{"formula": "pristine molybdenum (110) substrate", "case": "surface Mo atom (bonded to 10 Mo, and to Cl of the adsorbate; level with the adsorbate-free surface's top heavy atom; one of 6 alike) beside reacted SiHCl3 (split into SiH (on Mo) and 3 × Cl (on Mo)), adsorbate coverage of 0.89 per nm²", "xc": "r2SCAN+rVV10", "remark": "other products may be lower", "minimum bond distance r_min(Mo–Mo) [angstrom]": 2.59, "longest Mo–Mo bond [angstrom]": 3.13, "Mo–Cl bond length to the adsorbate [angstrom]": 2.51}